Calculated properties

| Formula | Space group | Method | Result |
|---|---|---|---|
| Ga2PtCo2IrMn2 | P-4m2 | DFT (PBEsol) | electronic density of states near the Fermi level (within about 0.4 eV) 0.441 states/eV per atom; spin polarization P close to the Fermi level 61.74 %; maximum atom-resolved spin moment 3.195 Bohr magnetons |
| SnPd14Zr | P4/mmm | r2SCAN meta-GGA | electronic density of states near the Fermi level (within about 0.4 eV) 0.918 states/eV per atom |